PBEsol run on tetragonal Pd₃V₂ (#139), under uniaxial strain of -3% in the [110] direction finished: volume = 14 Å3/atom
r2SCAN run on Zr2W2N3 (C2/m), +1.6% uniaxial strain along [100] finished: average DOS within approximately ±0.2 eV of the Fermi level = 0.240 states/eV per atom, E(ε) − E(0) = 3.196 meV/atom, uniaxial normal stress (compression negative) = 4.940 GPa
N12 run on tetragonal Mn₂Zn₃Zr (#123), -3% isotropic strain within the (001) plane finished: magnetic moment = 0.0 μB/atom
rev-vdW-DF2 run on HfZr3S3Se5 (Cm), +4.5% shear strain between [010] and [100] finished: E(ε) − E(0) = 1.847 meV/atom, τ = 0.543 GPa
HSEsol run on Bi2RuAlO6 (R-3), +1% biaxial strain in the (0001) plane finished: calculated band-gap energy = 0.0 eV
PBEsol run on tetragonal AsInS₄ (#82) (remark: without LO-TO splitting) finished: highest-frequency Γ mode without LO–TO splitting = 399 cm-1
r2SCAN run on BaIn2O4 (P21/m) finished: hole eff. mass (directional harmonic avg.) = 1.472 m_e
PBEsol run on tetragonal ordered In₀.₂Al₀.₈P₀.₂Sb₀.₈ (#82), under an applied pressure of 1 GPa finished: compression modulus = 61 GPa
PET-MAD-S 1.6+D3(BJ) (machine-learned potential) run on orthorhombic Se₅Ta₂ (#59), -3% isotropic strain within the (001) plane finished: E(ε) − E(0) = 13.39 meV/atom, avg. in-plane stress (+ = tension) = -2.292 GPa
r2SCAN0 run on trigonal ORb₆Se₂ (#164) finished: calculated smallest direct gap = 3.491 eV
r2SCAN run on monoclinic Al₈CuGd₂Ge₄Pt (#12) finished: average DOS within approximately ±0.4 eV of the Fermi level = 0.179 states/eV per atom, spin polarisation near the Fermi level = 10.46 %, max. atomic spin moment ms = 7.109 μB
SevenNet-0+D3(BJ) (machine-learned potential) run on tetragonal MgO₄Sn₃ (#107) finished: compression modulus = 34 GPa
TASK run on WC-type niobium mononitride finished: average DOS within approximately ±0.2 eV of the Fermi level = 0.075 states/eV per atom
LDA run on rhombohedral cadmium(II) selenide (CdSe) (#160) finished: calculated smallest direct gap = 0.280 eV [experiment: CdSe (P63mc): band gap 1.75 eV (n-type)]
HSE06+D3(BJ) run on ZrSe3 (Cmcm), -3% biaxial strain in the (010) plane (remark: doubtful) finished: calculated smallest direct gap = 0.876 eV
PBEsol run on tetragonal Ag₂Hg₅V (#139) finished: magnetic moment = 0.4 μB/atom
HSE06 run on tetragonal Al₂LaPd₂ (#129) finished: average DOS within approximately ±0.2 eV of the Fermi level = 0.487 states/eV per atom
r2SCAN run on orthorhombic Hf₃OSi (#63) finished: average DOS within approximately ±0.2 eV of the Fermi level = 0.259 states/eV per atom
r2SCAN+D3(BJ) run on C12H4F4Cl2O2 (P-1), at 1 GPa (remark: without LO-TO splitting) finished: highest-frequency Γ mode without LO–TO splitting = 3216 cm-1
PBEsol run on MoAu5 (P2/m), +0.8% biaxial strain in the (001) plane finished: magnetic moment = 0.0 μB/atom
PBEsol run on monoclinic Hg₂MgTe₆Zn₃ (#5), -1.6% isotropic strain within the (001) plane finished: electron effective mass m* = 0.06 m_e
BEEF-vdW run on In6N5As (P31m), -0.8% uniaxial strain along [11-20] finished: volume = 18 Å3/atom
HSE06 run on monoclinic ordered ZnSe₀.₂₅Te₀.₅S₀.₂₅ (#8) finished: calculated band-gap energy = 1.8 eV
PET-OMat-S (machine-learned potential) run on trigonal In₂NTi₆ (#164) (remark: doubtful: the cell is unstable against strain in DFT) finished: Voigt–Reuss–Hill shear modulus = 57.82 GPa, polycrystalline Young's modulus (Hill) = 148.6 GPa, c11 = 188.4 GPa, c12 = 75.84 GPa, c13 = 71.12 GPa, c33 = 228.2 GPa